Computed values

Q: What does r²SCAN give for CoNiPt (space group P3$_{1}$12)?
A: The density is 13.98 g/cm3, the ΔE vs. competing phases is 29 meV atom⁻¹, the atomisation energy per atom is 5.11 eV/atom and the N(E$_{F}$) is 0.81 per eV per atom.

Q: What does r²SCAN give for Re$_{2}$RuOs (space group P$\bar{6}$m2)?
A: The density is 19.41 g/cm3, the ΔE vs. competing phases is 16 meV atom⁻¹, the atomisation energy per atom is 7.36 eV/atom and the N(E$_{F}$) is 0.66 per eV per atom.

Task: estimate the r²SCAN result for Co$_{3}$P (space group P4/nmm).
Answer: density 7.80 g/cm3, ΔE vs. competing phases 18 meV atom⁻¹, atomisation energy per atom 4.72 eV/atom and N(E$_{F}$) 0.51 per eV per atom

Task: estimate the r²SCAN result for WMo$_{3}$Re$_{4}$ (space group Pm).
Answer: density 16.47 g/cm3, ΔE vs. competing phases 42 meV atom⁻¹, atomisation energy per atom 6.86 eV/atom and N(E$_{F}$) 0.85 per eV per atom

Q: What does r²SCAN give for Co$_{3}$Ni$_{12}$Ga (space group Im$\bar{3}$m)?
A: The density is 9.19 g/cm3, the ΔE vs. competing phases is 21 meV atom⁻¹, the atomisation energy per atom is 4.61 eV/atom and the N(E$_{F}$) is 0.93 per eV per atom.

Task: estimate the r²SCAN result for LaRh3O6 (space group Cmmm).
Answer: density 7.42 g/cm3, ΔE vs. competing phases 70 meV atom⁻¹, atomisation energy per atom 5.30 eV/atom and N(E$_{F}$) 0.25 per eV per atom

Q: What does r²SCAN+D4 give for RhTe (space group R-3m)?
A: The density is 8.77 g/cm3 and the N(E$_{F}$) is 0.617 per eV per atom.

Q: What does r²SCAN give for Ba2TlBi2 (space group Immm)?
A: The density is 7.46 g/cm3, the ΔE vs. competing phases is 54 meV atom⁻¹, the atomisation energy per atom is 2.98 eV/atom and the N(E$_{F}$) is 0.30 per eV per atom.

Task: estimate the r²SCAN result for CaPd$_{3}$O$_{4}$ (space group Pm$\bar{3}$n).
Answer: density 7.35 g/cm3, ΔE vs. competing phases -104 meV atom⁻¹, atomisation energy per atom 4.57 eV/atom and N(E$_{F}$) 0.13 per eV per atom

Q: What does r²SCAN give for Ni3BeZn2 (space group P-3m1)?
A: The density is 8.13 g/cm3, the ΔE vs. competing phases is 81 meV atom⁻¹, the atomisation energy per atom is 3.69 eV/atom and the N(E$_{F}$) is 0.40 per eV per atom.

Task: estimate the r²SCAN result for Li2TiWN4 (space group Pc).
Answer: density 5.14 g/cm3 and atomisation energy per atom 5.45 eV/atom

Task: estimate the r²SCAN+rVV10 result for CdIn$_{3}$AsSe$_{4}$ (space group R3m).
Answer: density 5.13 g/cm3, ΔE vs. competing phases 23 meV atom⁻¹ and atomisation energy per atom 3.18 eV/atom

Task: estimate the r²SCAN result for monoclinic wolframite ScNbO$_{4}$.
Answer: density 4.80 g/cm3, ΔE vs. competing phases -54 meV atom⁻¹ and atomisation energy per atom 7.00 eV/atom

Q: What does r²SCAN give for Rh$_{2}$Si (space group P$\bar{6}$) (spin polarisation off)?
A: The density is 9.60 g/cm3, the atomisation energy per atom is 5.84 eV/atom and the N(E$_{F}$) is 0.767 per eV per atom.
As measured, Rh2Si (α-Co2Si type, Pnma) has a density of 9.9 g/cm³.

Q: What does r²SCAN give for PaRu3B (space group Pm-3m)?
A: The density is 12.45 g/cm3, the ΔE vs. competing phases is -18 meV atom⁻¹, the atomisation energy per atom is 6.92 eV/atom and the N(E$_{F}$) is 0.33 per eV per atom.

Q: What does GGA-PBEsol give for CaHfZrN$_{3}$ (space group P3m1)?
A: The density is 7.85 g/cm3, the ΔE vs. competing phases is 1 meV atom⁻¹ and the N(E$_{F}$) is 0.16 per eV per atom.